Compound; Space group; Functional; Result
Be1 Cu1 Ga1 Se3; Cm, no. 8; r²SCAN; "b-axis hole mass mh,b 0.30 m0; effective hole mass along the crystallographic c axis 1.5 m0; effective mass of holes normal to the (100) plane 32 m0"
Mg1 S5 Sr2 U1; Cmc2_1, no. 36; r²SCAN; "hole effective mass along a 0.65 m0; effective hole mass along the crystallographic c axis 4.0 m0; b-axis hole mass mh,b 45 m0"
C10H12N2O3S; P-1, no. 2; r2SCAN+rVV10; "hole effective mass mh* at 5° from [010] 3.7 m0; valence-band hole effective mass at an angle of 5° to the reciprocal axis a* 28 m0"
LiSH·H2O; C2/m, no. 12; r2SCAN+rVV10; "hole band mass in a direction inclined at 27° to [001] 3.7 m0; m*h (18° off [101]) 5.2 m0; b-axis hole mass mh,b 6.3 m0"
orthorhombic KH2PO4; -; r²SCAN; "hole effective mass along a 9.4 m0; effective hole mass along the crystallographic c axis 18 m0; b-axis hole mass mh,b 40 m0"
In1 P2 Se6 Tl1; P-1, no. 2; r2SCAN+rVV10; "m*h (7° off [111]) 0.78 m0; effective mass of holes at 19° to the a-axis 1.9 m0; hole effective mass mh* at 30° from [010] 6.0 m0"
Ba2 H1 O6 Os1; Cm, no. 8; r²SCAN; "b-axis hole mass mh,b 4.1 m0; hole eff. mass (4° from ab-plane normal) 5.8 m0"
CaPb2SnS4; P2/m; r2SCAN+rVV10; "effective hole mass mh parallel to [101] 0.091 m0; b-axis hole mass mh,b 0.10 m0; effective hole mass mh parallel to [10−1] 0.10 m0"